DFT results

formula	system	functional	remark	ΔE of fission into supported clusters of size 2 and 2 [eV]
a 4-atom Ni cluster on β-Si3N4(10-10) with 4.5 NH2 and 4.5 NH per nm²	lowest form found, unreacted with the surface	PBEsol	the same calculation in r2SCAN+rVV10 missed its lab check; an atom lies within the surface; rests on an intact structure that is metastable against reacting with the surface	2.30